Computed values

crystal	symmetry	case	method	result
NbC$_{2}$ (niobium dicarbide)	P6$_{3}$/mmc, hexagonal	-	MS-B86bl	mean density of states in a window of roughly ±0.4 eV centred on E$_{F}$ 0.357 states/eV per atom
CoGaGe	Pnma, orthorhombic	-	r2SCAN meta-GGA	mean density of states in a window of roughly ±0.4 eV centred on E$_{F}$ 0.558 states/eV per atom
Ba$_{2}$PdZn$_{3}$Ga$_{4}$	P$\bar{4}$m2, tetragonal	neutral Zn monovacancy (4-fold site), simulation box of 30 atoms	HSEsol	mean density of states in a window of roughly ±0.4 eV centred on E$_{F}$ 0.421 states/eV per atom
LaYPt2	Amm2	Zr substituting for La, 1 in 6	optB88-vdW	mean density of states in a window of roughly ±0.4 eV centred on E$_{F}$ 0.688 states/eV per atom
TaRh7	Fm-3m	Fe substituting for Rh (next to 12 Rh), 1 in 28	r2SCAN meta-GGA	mean density of states in a window of roughly ±0.4 eV centred on E$_{F}$ 0.956 states/eV per atom; spin polarization near the Fermi level -3.31 %; highest spin moment of any atom 3.347 μ_B
Sc$_{2}$Pt$_{4}$ZnSi$_{3}$	P$\bar{4}$m2, tetragonal	-	HSE06 hybrid DFT	mean density of states in a window of roughly ±0.4 eV centred on E$_{F}$ 0.418 states/eV per atom
Zr$_{6}$CoAs$_{2}$	P31m, trigonal	neutral Co self-interstitial, simulation box of 27 atoms	BEEF-vdW	mean density of states in a window of roughly ±0.4 eV centred on E$_{F}$ 0.833 states/eV per atom
MoRu$_{7}$Co$_{2}$	Cm, monoclinic	neutral Ru monovacancy (site 7 of 7), simulation box of 30 atoms	r2SCAN meta-GGA	mean density of states in a window of roughly ±0.4 eV centred on E$_{F}$ 1.043 states/eV per atom